Calculated properties

orthorhombic holmium manganite / r2SCAN+rVV10, without spin-orbit coupling, averaged at 300 K, over all directions / mean hole mass: 2.12 mₑ